Simulation summary

CuI$_{3}$ [P-1], neutral interstitial O atom (O$_{\mathrm{i}}$), simulation box of 32 atoms | HSE12s | D(E) averaged from about 0.4 eV below to about 0.4 eV above E$_{F}$ 0.401 states/eV per atom
BeCdZn2S4 [Cm], Cl substituting for S (site 1 of 8), 1 in 16 | r²SCAN+rVV10 (remark: doubtful: it includes the strain energy of another functional's geometry) | substitutional energy 1.22 eV